Computed values

melt-quenched amorphous antimony-phosphorus-tellurium (39 at.% Sb, 11 at.% P and 50 at.% Te) / r²SCAN+rVV10 (remark: a learned potential made the glass) / material density 5.650 g/cm3 / elastic modulus (E) 22.3 GPa / ⟨CN⟩ 2.66 / mean bond length ⟨d⟩ 2.809 Å / formation energy per atom 0.0253 eV per atom
melt-quenched amorphous La-Ti-O (cation ratio La:Ti = 74:26) / r²SCAN with HSE06's shift (remark: a learned potential made the glass) / calculated optical band gap (Tauc) 4.73 eV / n at 633 nm 2.112
melt-quenched amorphous germanium-silicon-tellurium-selenium (29 at.% Ge, 24 at.% Si, 31 at.% Te and 16 at.% Se) / r²SCAN with HSE06's shift (remark: a learned potential made the glass) / n at 1550 nm 3.739
melt-quenched amorphous Zr-Ta-Al-O (cation ratio Zr:Ta:Al = 59:34:7) / r²SCAN (remark: a learned potential made the glass) / static relative permittivity 19.2
melt-quenched amorphous Y-doped SiO2 (23 cation % Y) / r²SCAN+rVV10 (remark: a learned potential made the glass) / material density 2.914 g/cm3 / elastic modulus (E) 67.9 GPa / mean cation coordination number 4.50 / mean bond length ⟨d⟩ 1.838 Å / formation energy per atom -3.16 eV per atom
melt-quenched amorphous antimony-selenium (7 at.% Sb and 93 at.% Se) / r²SCAN+rVV10 (remark: a learned potential made the glass) / material density 4.345 g/cm3 / elastic modulus (E) 11.9 GPa / ⟨CN⟩ 2.09 / mean bond length ⟨d⟩ 2.418 Å / formation energy per atom 0.0575 eV per atom
amorphous Ta57La25Hf18 oxide / r²SCAN with HSE06's shift (remark: a learned potential made the glass) / calculated optical band gap (Tauc) 4.96 eV / n at 633 nm 2.073
amorphous Zr63Hf17Sr13Al7 oxynitride with 25% N / r²SCAN+rVV10 (remark: a learned potential made the glass) / material density 5.966 g/cm3 / elastic modulus (E) 121 GPa / mean cation coordination number 6.03 / mean bond length ⟨d⟩ 2.193 Å / formation energy per atom -3.06 eV per atom
melt-quenched amorphous Hf-doped In2O3 (15 cation % Hf) / r²SCAN with HSE06's shift (remark: a learned potential made the glass) / n at 633 nm 2.120
melt-quenched amorphous silicon-selenium (15 at.% Si and 85 at.% Se) / r²SCAN (remark: a learned potential made the glass) / static relative permittivity 6.86
melt-quenched amorphous Zr-Hf-La-O (cation ratio Zr:Hf:La = 52:25:23) / r²SCAN with HSE06's shift (remark: a learned potential made the glass) / calculated optical band gap (Tauc) 5.25 eV / n at 633 nm 2.134
amorphous Sb22Ge5Te73 / r²SCAN+rVV10 (remark: a learned potential made the glass) / material density 5.798 g/cm3 / elastic modulus (E) 21.2 GPa / ⟨CN⟩ 2.61 / mean bond length ⟨d⟩ 2.861 Å / formation energy per atom 0.0370 eV per atom
melt-quenched amorphous ITZO (In:Sn:Zn = 49:27:24) / r²SCAN (remark: a learned potential made the glass) / static relative permittivity 15.8
melt-quenched amorphous SiC0.069N0.08 (mass density 2.336 g cm⁻³) / r²SCAN with HSE06's shift (remark: a learned potential made the glass; this method failed a lab check: refractive index) / n at 633 nm 4.000
melt-quenched amorphous germanium-arsenic-antimony-tellurium (26 at.% Ge, 20 at.% As, 16 at.% Sb and 38 at.% Te) / r²SCAN with HSE06's shift (remark: a learned potential made the glass; this method failed a lab check: Tauc gap, between like materials) / calculated optical band gap (Tauc) 0.463 eV
melt-quenched amorphous B-P-Ca-O (cation ratio B:P:Ca = 57:24:19) / r²SCAN+rVV10 (remark: a learned potential made the glass) / material density 2.482 g/cm3 / elastic modulus (E) 52.8 GPa / mean cation coordination number 4.08 / mean bond length ⟨d⟩ 1.745 Å / formation energy per atom -2.67 eV per atom
melt-quenched amorphous arsenic-tellurium-selenium (32 at.% As, 10 at.% Te and 58 at.% Se) / r²SCAN (remark: a learned potential made the glass) / static relative permittivity 14.1
melt-quenched amorphous germanium-arsenic-tellurium (22 at.% Ge, 31 at.% As and 47 at.% Te) / r²SCAN with HSE06's shift (remark: a learned potential made the glass; this method failed a lab check: Tauc gap, between like materials) / calculated optical band gap (Tauc) 0.596 eV
melt-quenched amorphous arsenic-antimony-tellurium (9 at.% As, 60 at.% Sb and 31 at.% Te) / r²SCAN with HSE06's shift (remark: a learned potential made the glass; this method failed a lab check: Tauc gap, between like materials) / calculated optical band gap (Tauc) 0.229 eV
melt-quenched amorphous Zr-Lu-Y-La-O (cation ratio Zr:Lu:Y:La = 60:20:11:9) / r²SCAN with HSE06's shift (remark: a learned potential made the glass) / calculated optical band gap (Tauc) 5.16 eV / n at 633 nm 2.114
melt-quenched amorphous Hf-Ti-Al-O (cation ratio Hf:Ti:Al = 49:30:21) / r²SCAN with HSE06's shift (remark: a learned potential made the glass) / calculated optical band gap (Tauc) 4.33 eV / n at 633 nm 2.117
melt-quenched amorphous Ge2SbTe2 / r²SCAN+rVV10 (remark: a learned potential made the glass) / material density 5.638 g/cm3 / elastic modulus (E) 32.6 GPa / ⟨CN⟩ 3.10 / mean bond length ⟨d⟩ 2.711 Å / formation energy per atom 0.0811 eV per atom
melt-quenched amorphous Zr-Ta-Hf-O (cation ratio Zr:Ta:Hf = 71:23:6) / r²SCAN (remark: a learned potential made the glass) / static relative permittivity 21.8
amorphous iron-tungsten-boron (61 at.% Fe, 5 at.% W and 34 at.% B) / r²SCAN (remark: a learned potential made the glass) / material density 8.002 g/cm3 / ⟨CN⟩ 11.8 / mean bond length ⟨d⟩ 2.400 Å / formation energy per atom -0.0216 eV per atom